PBEsol gives Si: the Si(001) surface with 1 F, 1 Ge and 1 H added, and 1 Si removed, structure 1ad5b3 an energy from the start of -0.34 eV.
r2SCAN meta-GGA predicts that HfO2: monoclinic HfO2 with 1 C, 1 N and 1 H added, and 1 O removed, structure 05b69b has an energy from the start of -1.34 eV.
PBEsol predicts that SiC: 4H-SiC with 2 O and 1 H added, structure 237e40 has an energy from the start of -3.68 eV.